Calculated properties

Formula	Space group	System	Method	Remark	ΔE<sub>sub</sub> [eV]
IrB	Cmcm	Cu substituting for Ir, 1 in 16	r2SCAN+rVV10	-	2.5
Hf3Ti3C2N4	P4mm	O substituting for N (site 3 of 4), 1 in 16	r²SCAN	doubtful	-1.7
Ga<sub>4</sub>Ni<sub>3</sub>RuY<sub>2</sub>	P-4m2	Al substituting for Ga (Al<sub>Ga</sub>) (site 2 of 3), 1 in 16	r²SCAN	-	0.0
D022 NbPd<sub>3</sub>	-	Si substituting for Pd (Si<sub>Pd</sub>) (site 2 of 2), 1 in 27	PET-OMat-S (machine-learned potential)	-	0.4
C<sub>3</sub>Cr<sub>2</sub>Y<sub>2</sub>	C2/m	B substituting for C (B<sub>C</sub>) (3-fold site), 1 in 12	HSE06	-	0.2
AuC<sub>2</sub>Hf<sub>4</sub>Zn	P-6m2	B substituting for C (B<sub>C</sub>), 1 in 8	MACE-MPA-0 (machine-learned potential)	-	1.1
In7GaAs8	I-4m2	Al substituting for In (site 3 of 3), 1 in 14	r²SCAN	doubtful: it includes the strain energy of another functional's geometry	-0.5
Cd<sub>6</sub>MgSe<sub>8</sub>Zn	I-4m2	Sb substituting for Se (Sb<sub>Se</sub>) (next to 3 Cd and 1 Mg), 1 in 16	PBEsol	doubtful	2.5
lithium selenoindate	I4<sub>1</sub>/amd	Te substituting for Se (Te<sub>Se</sub>), 1 in 16	HSE06	doubtful: it includes the strain energy of another functional's geometry	0.7
ilmenite-type calcium metastannate	-	Nb substituting for Sn (Nb<sub>Sn</sub>), 1 in 8	mBEEF	doubtful: it includes the strain energy of another functional's geometry	-2.3
C<sub>2</sub>Hf<sub>4</sub>N<sub>3</sub>Nb	Cm	Si substituting for C (Si<sub>C</sub>) (site 1 of 2), 1 in 6	PET-MAD-S 1.6 (machine-learned potential)	-	3.7
Al5As4Sb	Cm	Si substituting for As (site 2 of 4), 1 in 20	LDA	doubtful: it includes the strain energy of another functional's geometry	1.9